- amorphous Ga-Zn mixed oxide with a molar Ga-to-Zn ratio of 1:2, Zn atom (bonded to 3 O and 1 H; to 4 O without the defect; 1.95 Å from the defect) at an O vacancy holding two H (charge +2; as one H on metal and a hydroxyl; the missing O was bonded to 1 Ga and 3 Zn; nearest metals Ga at 1.7 Å, Zn at 2.1 Å, Zn at 2.3 Å, Zn at 2.9 Å and Ga at 3.4 Å): DFT-r2SCAN (remark: not checked against measurements; a learned potential made the glass; without the cell's charged background, about 0.2 eV higher per unit of positive charge; with the core hole its sign may differ) initial-state Zn 1s core-level binding energy shift relative to the Zn average in the defect-free film 0.80 eV, initial-state Zn 1s core-level shift (CLS) from the same atom's binding energy in the pristine structure 0.89 eV
- amorphous In-Ga-Zn oxide (In:Ga:Zn = 2:1:3), Zn atom (bonded to 4 O; 3.55 Å from the defect) at an O vacancy with one H 3.6 Å away (charge -1; as H on metal; the missing O was bonded to 1 In, 2 Ga and 1 Zn; the metals nearest to the vacant site are Ga at 1.3 Å, In at 1.7 Å, Zn at 2.7 Å, Ga at 3.1 Å and Zn at 3.3 Å): DFT-r2SCAN (remark: not checked against measurements; a learned potential made the glass; metals trap two of the electrons, and in HSE06 such forms are almost never as stable as charge +1; without the cell's charged background, about 0.2 eV higher per unit of positive charge; with the core hole its sign may differ) initial-state Zn 1s core-level binding energy shift relative to the Zn average in the defect-free film -0.10 eV, initial-state Zn 1s core-level shift (CLS) from the same atom's binding energy in the pristine structure -0.01 eV
- amorphous In-Zn mixed oxide with a molar In-to-Zn ratio of 1:2, Zn atom (bonded to 4 O; 3.88 Å from the defect) at an O vacancy (charge 0; the missing O was bonded to 2 In and 2 Zn; nearest metals Zn at 2.1 Å, Zn at 2.2 Å, In at 2.3 Å, In at 2.6 Å and Zn at 3.3 Å): DFT-r2SCAN (remark: not checked against measurements; a learned potential made the glass; with the core hole its sign may differ) initial-state Zn 1s core-level binding energy shift relative to the Zn average in the defect-free film -0.21 eV, initial-state Zn 1s core-level shift (CLS) from the same atom's binding energy in the pristine structure 0.09 eV
- amorphous In-Zn mixed oxide with a molar In-to-Zn ratio of 1:3, Zn atom (bonded to 4 O; 2.48 Å from the defect) at interstitial H (charge +1; as a hydroxyl; nearest metals Zn at 2.3 Å, Zn at 2.5 Å, In at 2.8 Å, In at 2.8 Å and In at 3.0 Å): DFT-r2SCAN (remark: not checked against measurements; a learned potential made the glass; includes a lasting rearrangement of the glass; without the cell's charged background, about 0.2 eV higher per unit of positive charge; with the core hole its sign may differ) initial-state Zn 1s core-level binding energy shift relative to the Zn average in the defect-free film -0.01 eV, initial-state Zn 1s core-level shift (CLS) from the same atom's binding energy in the pristine structure -0.23 eV
- amorphous In-Ga-Zn-O (In:Ga:Zn = 1:3:6), Zn atom (bonded to 5 O; 3.90 Å from the defect) at an O vacancy (charge 0; the missing O was bonded to 2 Ga and 1 Zn; nearest metals Ga at 1.0 Å, Ga at 2.0 Å, Zn at 2.4 Å, Zn at 3.1 Å and Zn at 3.6 Å): DFT-r2SCAN (remark: not checked against measurements; a learned potential made the glass; with the core hole its sign may differ) initial-state Zn 1s core-level binding energy shift relative to the Zn average in the defect-free film 0.10 eV, initial-state Zn 1s core-level shift (CLS) from the same atom's binding energy in the pristine structure -0.07 eV
- amorphous Ga-Zn mixed oxide with a molar Ga-to-Zn ratio of 1:5, Zn atom (bonded to 4 O; 2.84 Å from the defect) at an O vacancy holding one H (charge +1; as H on metal; the missing O was bonded to 1 Ga and 2 Zn; nearest metals Zn at 1.7 Å, Zn at 1.9 Å, Ga at 2.4 Å, Zn at 2.8 Å and Zn at 2.8 Å): DFT-r2SCAN (remark: not checked against measurements; a learned potential made the glass; without the cell's charged background, about 0.2 eV higher per unit of positive charge; with the core hole its sign may differ) initial-state Zn 1s core-level binding energy shift relative to the Zn average in the defect-free film 0.08 eV, initial-state Zn 1s core-level shift (CLS) from the same atom's binding energy in the pristine structure 0.18 eV